| compound | case | theory | remark | result |
|---|---|---|---|---|
| initially bare TiN(100), with N replaced by 2 O at 8.4 per nm² | recoil ejection of O from the surface, 0.71 nm² slab at 0 K, O launched along the outward normal from 0.21 Å below the top atom, 3 bonds to substrate Ti | RPBE on r2SCAN geometries | not checked against measurements | unrelaxed binding energy of O (cost of removal as a neutral atom, all atoms fixed) 8.61 eV |
| diamond(100)-(2×1), with one H on each dimer atom, after adsorbing 1.0 HCl per nm² | 1.01 nm² cell | r2SCAN+rVV10 | a rebuilt layer, which a real surface needn't reach | mean net atomic charge (Bader) of added H with 1 C neighbours 0.00 e; mean H-C bond length for added H bonded to 1 C 1.073 Å |
| single W adatom on the Cu(100) surface whose outermost layer is one-quarter Pd | - | RPBE | the same calculation in r2SCAN+rVV10 missed its lab check on metal adatoms; functionals disagree on its spin; the added element's arrangement is assumed | adatom binding energy relative to the free atom (negative = bound) -3.128 eV |
| aqueous conversion of [La(H3SiO4)2(H2O)6]⁺ (square antiprismatic, singlet, ligand bound by 2 O, protonated at O ×6) to [La(H3SiO4)2(H2O)5]⁺ (capped octahedral, singlet, ligand bound by 2 O, protonated at O ×6) | balanced by liquid water; ligand, in any protonation state: silicate | LC-ωPBE-D3(BJ)/SMD//B3LYP-D4 with no outer waters | not checked against measurements | standard Gibbs energy difference (products − reactants) at 25 °C 2.1 kJ mol⁻¹ |
| Se at the Cu(111)/TiN(111) coincidence interface with N-terminated TiN | areal solute density 1/0.66 nm⁻², commensurate 4:3 surface cells, θ = 30°, ε(TiN) = -2.4%, -2.4% | r2SCAN meta-GGA | this method missed its lab check; an idealized interface, with no sites tried inside the TiN | ΔW_sep per solute atom (Rice-Wang), solute on the Cu fracture surface, negative for embrittlement -2.53 eV; Δ(2γ_int), solute on the Cu fracture surface -0.61 J m⁻² |
| Si(CH3)3(OC(CH3)(CHC(CH3)(O))) adsorbed on the Pt(111) surface | - | rev-vdW-DF2 | this method missed its lab check on binding energies | Gibbs adsorption energy within the harmonic approximation at 200 °C and 10 Pa -0.24 eV; Gibbs adsorption energy within the harmonic approximation at 300 °C and 10 Pa 0.09 eV; Gibbs adsorption energy within the harmonic approximation at 400 °C and 10 Pa 0.41 eV |
| As substituting for Si at the coincidence interface of B20 CoSi(001) with N-terminated TiN(111) | substituting on the most compressed Si site, one solute atom per 1.15 nm², matched at 6:15 surface cells, rotated by 0°, TiN strained by 1.5% and -2.4% | r2SCAN meta-GGA | not checked against measurements; an idealized interface, with no sites tried inside the TiN; r2SCAN probably overstates its magnetism; may not be fully relaxed; the host has moments that may be an artifact; the interface was relaxed in a higher electronic state | E_seg vs. substitutional solute in bulk CoSi (E_seg < 0: segregation favored) -0.09 eV |
| N2H4 adsorbed on Rh(211) precovered with 5.6 Cl per nm² | 1.07 nm² cell | rev-vdW-DF2 | - | Bader net charge Q_ads 0.37 e; Δφ on adsorption -0.15 eV; highest harmonic vibrational frequency of the adsorbate 3288 1/cm |
| amorphous In-Ga-Zn oxide (In:Ga:Zn = 3:1:2) | Ga atom (neighbours O at 1.85, 1.86, 1.87 and 1.87 Å; nearest metal In at 3.03 Å; 4.89 Å from the defect) at an O vacancy holding one H (charge 0; as H on metal; the missing O was bonded to 2 In and 1 Ga; nearest metals Ga at 1.8 Å, In at 2.4 Å, In at 2.5 Å, Ga at 3.1 Å and Zn at 3.2 Å) | r2SCAN meta-GGA | a learned potential made the glass; it may ionize in a larger cell; this form is never the stable one in HSE06 | atomic s spin population ρs in the PAW sphere 0.006 electrons; np↑ − np↓ within the atomic PAW sphere 0.004 electrons; local d spin magnetization in the PAW sphere 0.001 electrons |
| gaseous Ti(NMe2)3(O2CH)⁻ | doublet, anion of: tris(dimethylamido)(formato)titanium | ωB97X-D3(BJ) | - | largest N–Ti–O bond angle 157 degrees; θ_O-Ti-O 57 degrees |
| clean anatase TiO2(001) | etch step *TiBr3 + HBr(g) → *TiBr3-Br + H (on 1 O), where Br is shared with Ti (HBr splitting its H-Br bond; once the site has reacted with 3 HBr), cell area 1.28 nm² | ωB97M-V//r2SCAN+rVV10 | not checked against measurements; other bonds change too; the product isn't quite the equation's; the surface is metastable, as it has a lower form | reaction energy from the separated reactants to the product -0.83 eV |
| the reaction HfBr4* → HfBr3* + Br* on Hf/N-terminated HfN(100) | - | harmonic transition-state theory on r2SCAN+rVV10//rev-vdW-DF2 | the same calculation in rev-vdW-DF2 missed its lab check on barriers | log10 of the rate constant of the forward reaction in s⁻¹ at 200 °C 3.2; log10 of the rate constant of the forward reaction in s⁻¹ at 300 °C 4.9; log10 of the rate constant of the forward reaction in s⁻¹ at 400 °C 6.1; lg(k_rev/s⁻¹) at 300 °C, site-normalised, unit coverages 8.5; log10 of the reactive uptake coefficient per gas-surface collision at T = 300 °C 0.0 |